{"compound": "tetragonal LiPbN", "space_group": "No. 131", "method": "DFT (PBE)", "density of states within about 0.4 eV of the Fermi energy [states/eV per atom]": 0.249, "GH [GPa]": 10.92, "polycrystalline Young's modulus (Hill) [GPa]": 30.88, "elastic constant C11 [GPa]": 98.87, "elastic constant C12 [GPa]": 27.42, "elastic constant C13 [GPa]": 44.88}
{"compound": "orthorhombic LaTh3Zn2", "space_group": "No. 42", "system": "neutral La vacancy, 24-atom cell", "method": "DFT (PBEsol)", "density of states within about 0.4 eV of the Fermi energy [states/eV per atom]": 1.220}